Simulation summary

## reaction Co(tmeda)Cl* → CoCl* + tmeda* on Co/Si-terminated CoSi(100) precovered with 15.4 Si per nm², 1.56 nm² cell, tmeda: tetramethylethylenediamine
RPBE//rev-vdW-DF2 results
remark: the surface itself rearranges; an adsorbed state may be short-lived; the saddle has no imaginary mode on a rigid slab; the layer is metastable; a lower path, on which other bonds change too, may exist; DFT didn't follow the whole path; the saddle is mainly another motion than the bond's breaking
ETS − EIS, with the adsorbed reactant as initial state: 0.60 eV

## *MoOCl2 → *MoOCl + *Cl over Mo(110)
r²SCAN+rVV10//rev-vdW-DF2 results
remark: the same calculation in rev-vdW-DF2 missed its lab check
ETS − EIS, with the adsorbed reactant as initial state: 0.07 eV

## RhO(chd)* dissociation to RhO* + chd* on the (111) surface of rhodium, chd: 1,3-cyclohexadiene
rev-vdW-DF2 results
remark: this method missed its lab check; DFT didn't follow the whole path
ETS − EIS, with the adsorbed reactant as initial state: 0.83 eV

## surface dissociation step CH2CHCH* + * → CHCHCH* + H* on Al/Co-terminated CoAl(110)
RPBE//rev-vdW-DF2 results
ETS − EIS, with the adsorbed reactant as initial state: 0.54 eV

## reaction CCC* → C2* + C* on the Si-terminated tetragonal WSi2(112) surface
optB88-vdW//rev-vdW-DF2 results
remark: the same calculation in rev-vdW-DF2 missed its lab check; the surface itself rearranges
ETS − EIS, with the adsorbed reactant as initial state: 1.94 eV

## *CHCHCHCO → *CHCHCHC + *O over Cu(111)
rev-vdW-DF2 results
remark: this method missed its lab check
ETS − EIS, with the adsorbed reactant as initial state: 1.52 eV

## the reaction Al(N(CH3)2)2Cl* → Al(N(CH3)2)Cl* + N(CH3)2* on Al-terminated γ-TiAl(110)
r²SCAN+rVV10//rev-vdW-DF2 results
remark: the same calculation in rev-vdW-DF2 missed its lab check; the slab's lower magnetic state isn't used
ETS − EIS, with the adsorbed reactant as initial state: 0.90 eV
ETS − E(gas-phase reactant): -2.14 eV

## *CH3CH2CHC → *CH2CH2CHC + *H over Ir(211)
RPBE//rev-vdW-DF2 results
ETS − EIS, with the adsorbed reactant as initial state: 0.55 eV

## O atom transfer from adsorbed MoOBr2 to the Si-terminated Mo5Si3(110) surface, leaving MoBr2*
RPBE//rev-vdW-DF2 results
remark: the saddle has no imaginary mode on a rigid slab; the barrier may be too low, as DFT didn't follow the whole path; the top lies below the separated reactants or products
ETS − EIS, with the adsorbed reactant as initial state: -0.07 eV

## the reaction SiF* → F* + Si* on Si-terminated hexagonal MoSi2(10-11)
rev-vdW-DF2 results
remark: this method missed its lab check
ETS − EIS, with the adsorbed reactant as initial state: 1.03 eV

## reaction Al(C2H5)(Cp)* → Al(Cp)* + C2H5* on Al/Sc-terminated Al3Sc(111)
RPBE//rev-vdW-DF2 results
ETS − EIS, with the adsorbed reactant as initial state: 0.60 eV

## reaction Si2Cl6* → SiCl2SiCl3* + Cl* on Si-terminated CoSi2(111) precovered with 2.0 Co(Cp) per nm², lateral cell area: 1.49 nm²
rev-vdW-DF2 results
remark: this method missed its lab check on clean surfaces' barriers; the barrier may be too low, as DFT didn't follow the whole path
ETS − EIS, with the adsorbed reactant as initial state: 0.81 eV
reverse barrier referenced to the products adsorbed separately: 2.42 eV
ETS − E(gas-phase reactant): 0.20 eV

## elementary step Ru(CH3C(CH)C(CH2)CH3)(ads) → Ru(ads) + CH3C(CH)C(CH2)CH3(ads) on the Ru(0001) surface
rev-vdW-DF2 results
remark: this method missed its lab check
ETS − EIS, with the adsorbed reactant as initial state: 0.23 eV

## surface reaction SiHCl3(a) → SiHCl2(a) + Cl(a) on the Si termination of TiSi(210) (unit cell axes b < c < a)
optB88-vdW//rev-vdW-DF2 results
remark: the same calculation in rev-vdW-DF2 missed its lab check; the barrier may be too low, as DFT didn't follow the whole path
ETS − EIS, with the adsorbed reactant as initial state: 0.16 eV
ETS − E(gas-phase reactant): -1.24 eV

## H atom transfer from adsorbed Si2H6 to the Si-terminated Mo3Si(110) surface, leaving SiH3SiH2*
rev-vdW-DF2 results
remark: this method missed its lab check; an adsorbate has partly split; the barrier may be too low, as DFT didn't follow the whole path
ETS − EIS, with the adsorbed reactant as initial state: 0.33 eV

## surface dissociation step AlClI* + * → AlI* + Cl* on Al/Ni-terminated NiAl(110)
optB88-vdW//rev-vdW-DF2 results
remark: the same calculation in rev-vdW-DF2 missed its lab check
ETS − EIS, with the adsorbed reactant as initial state: 0.51 eV